Computed values

WNI, ultrathin sheet, with the lattice vectors of WNBr
functional: DFT-PBE
remark: doubtful
electron work function: 4.99 eV

NbWS2Te2, ultrathin sheet, strained -1% along both in-plane axes
functional: MS2
remark: doubtful
electron work function: 4.91 eV

GaSb, sheet
functional: DFT-PBE
remark: doubtful
electron work function: 4.98 eV

HfTaS2Te2, ultrathin sheet, strained -0.5% along both in-plane axes
functional: DFT-r2SCAN
electron work function: 4.65 eV

NiSBr, ultrathin sheet
functional: PW91
electron work function: 5.54 eV

TiVO4, sheet, +1.5% uniaxial strain in its plane, at right angles to a shortest lattice vector, other dimensions held
functional: DFT-PBEsol
electron work function: 6.24 eV

CoPS3, ultrathin sheet
functional: DFT-PBEsol
electron work function: 4.78 eV

TiSnSe4, sheet, -1.5% biaxial strain in its plane
functional: DFT (LDA)
electron work function: 5.64 eV

TaWSe4, ultrathin sheet
functional: DFT (LDA)
electron work function: 5.57 eV

RuNbTe4, ultrathin sheet
functional: DFT-PBEsol
electron work function: 4.25 eV

WZrS3Se, ultrathin sheet
functional: DFT-PBEsol
remark: doubtful
electron work function: 5.80 eV

SnSSe, ultrathin sheet
functional: DFT (LDA)
remark: doubtful
electron work function: 5.96 eV

TaPbPCl, ultrathin sheet
functional: BLYP
remark: doubtful
electron work function: 3.41 eV

VW2S3Se3, ultrathin sheet
functional: DFT-PBEsol
remark: doubtful
electron work function: 5.50 eV

HfVSe4, ultrathin sheet
functional: DFT-HSE06
remark: doubtful: this k-mesh is coarse for a metal
electron work function: 5.90 eV

NbTeSe, sheet
functional: DFT-PBE
electron work function: 4.61 eV

GaSbSeTe2, ultrathin sheet
functional: DFT-PBE
remark: doubtful
electron work function: 5.21 eV

SnSeTe, sheet
functional: DFT-PBE
remark: doubtful
electron work function: 5.04 eV

VWMoS6, ultrathin sheet, with the lattice vectors of NbWMoS6
functional: DFT (LDA)
electron work function: 6.08 eV

ordered MoS1.5Se0.5, ultrathin sheet, with the lattice vectors of Ge2S3Se
functional: DFT-PBEsol
remark: doubtful
electron work function: 5.69 eV

HfWTe2Se2, ultrathin sheet
functional: DFT-PBEsol
remark: doubtful
electron work function: 4.85 eV

NbWSe4, ultrathin sheet, with the lattice vectors of NbWS4
functional: DFT-PBE
electron work function: 5.38 eV

SnSTe, sheet, -0.5% biaxial strain in its plane
functional: DFT (LDA)
remark: doubtful
electron work function: 5.95 eV

HfSnS2Se2, ultrathin sheet
functional: DFT-PBEsol
electron work function: 6.14 eV

TiSSe, ultrathin sheet, uniaxially strained in-plane by +2.4%, normal to a shortest lattice vector
functional: DFT-r2SCAN
electron work function: 5.59 eV

Sn2WCrS8, sheet, +4.5% biaxial strain in its plane
functional: DFT-PBEsol
remark: doubtful
electron work function: 3.99 eV

HfSTe, sheet
functional: RPBE
remark: doubtful
electron work function: 4.57 eV

NbSe2, sheet, -0.75% biaxial strain in its plane
functional: DFT (LDA)
electron work function: 5.74 eV

CuO, ultrathin sheet
functional: WC
electron work function: 5.26 eV

ordered ZrS0.5Se1.5, ultrathin sheet, with the lattice vectors of Mo2SSe3
functional: DFT-PBE
electron work function: 5.30 eV

ZrSnS2Se2, ultrathin sheet
functional: RPBE
remark: doubtful
electron work function: 5.81 eV

TiMoTe4, sheet
functional: r2SCAN+rVV10
remark: doubtful
electron work function: 5.17 eV